Calculated properties

Task: estimate the r²SCAN+rVV10 result for initially bare NbN(100), after adsorbing 5.2 H per nm² (0.78 nm² cell) (remark: a rebuilt layer, which a real surface needn't reach; from a provisional projection).
Answer: mean ICOHP of the intact back bonds to Nb before the modification (surface N bonded to 2 H of the added atoms) -3.66 eV and mean ICOHP of the intact back bonds to Nb after the modification (surface N bonded to 2 H of the added atoms) -3.45 eV